We ran BLYP on RbClO3 (R3m) (remark: it relaxed far from the starting structure; the highest of several in any direction) and found that its ωLO(Γ) is 916 cm⁻¹.

When K3GdF6 (P21/c) is calculated with BLYP (remark: the highest of several in any direction), the ωLO(Γ) is 409 cm⁻¹.

We ran r²SCAN+D3 on NdGaO3 (Pnma) (remark: the highest of several in any direction) and found that its ωLO(Γ) is 660 cm⁻¹.

We ran DFT (PBEsol) on scheelite-type CaMoO4 (I41/a) (remark: the highest of several in any direction) and found that its ωLO(Γ) is 900 cm⁻¹.

We ran RPBE on YVO4 (I41/amd) (remark: the highest of several in any direction) and found that its ωLO(Γ) is 908 cm⁻¹.

We ran hybrid DFT (HSE06) on cadmium silicon phosphide (I-42d) (remark: the highest of several in any direction) and found that its ωLO(Γ) is 515 cm⁻¹.

When ZnO (P63mc) is measured, the zone-centre LO phonon is 72 meV (hexagonal, 300 K). When zincite (zinc oxide) is calculated with BLYP (remark: the highest of several in any direction), the ωLO(Γ) is 509 cm⁻¹.

We ran revPBE on elpasolite cesium silver bismuth bromide (remark: the highest of several) and found that its ωLO(Γ) is 150 cm⁻¹.

When spinel cobalt(II,III) oxide is calculated with HSE06+D3 (remark: D3 may have made this false; the highest of several), the ωLO(Γ) is 760 cm⁻¹.

We ran DFT (r2SCAN) on zircon-type LuVO4 (I41/amd) (remark: the highest of several in any direction) and found that its ωLO(Γ) is 975 cm⁻¹.

When C12A7 (I-4) is calculated with r²SCAN0 (remark: the highest of several in any direction), the ωLO(Γ) is 959 cm⁻¹.

When potassium lead chloride (P21/c) is calculated with r²SCAN+D3 (remark: it relaxed far from the starting structure; the highest of several in any direction), the ωLO(Γ) is 231 cm⁻¹.

When holmium phosphate (I41/amd) is calculated with DFT-LDA (remark: the highest of several in any direction), the ωLO(Γ) is 1191 cm⁻¹.

When Nd2Zr2O7 (Fd-3m) is calculated with r²SCAN+rVV10 (remark: the highest of several), the ωLO(Γ) is 674 cm⁻¹.

We ran revPBE+D3 on delafossite copper gallium oxide (remark: the highest of several in any direction) and found that its ωLO(Γ) is 731 cm⁻¹.

As measured, AlN (P63mc) has a zone-centre LO phonon of 893 cm⁻¹ (wurtzite, A1). When wurtzite AlN (P63mc) is calculated with r²SCAN+rVV10 (remark: the highest of several in any direction), the ωLO(Γ) is 928 cm⁻¹.